{"compound": "monoclinic hafnia", "space_group": "P2_1/c", "system": "(C_{O} + Li_{i}) complex, charge 0, spin 1/2, on the O site with 4 Hf at a mean 2.20 Å, about C1 symmetry, nucleus: O with 3 Hf at 2.07 to 2.17 Å and 1 Li at 2.08 Å, 2.79 Å from the atom with the most spin", "method": "PBEsol on HSE06 geometries", "isotropic hyperfine parameter a for ¹⁷O [MHz]": -6.81, "anisotropic ¹⁷O hyperfine coupling constant b (A∥ = a + 2b) [MHz]": -3.60, "quadrupolar coupling constant χ of oxygen-17 [MHz]": 1.06, "Voronoi spin population of the atom [electrons]": 0.024}
{"compound": "α-aluminum oxide", "space_group": "R-3c", "system": "W_{i}, charge +2, spin 1, about S6 symmetry, nucleus: O with 4 Al at 1.89 to 2.17 Å and 1 W at 2.08 Å, 2.08 Å from the atom with the most spin, mean of 6 alike", "method": "PBEsol on HSE06 geometries", "isotropic hyperfine parameter a for ¹⁷O [MHz]": 1.04, "anisotropic ¹⁷O hyperfine coupling constant b (A∥ = a + 2b) [MHz]": 2.63, "quadrupolar coupling constant χ of oxygen-17 [MHz]": 1.37, "Voronoi spin population of the atom [electrons]": 0.086}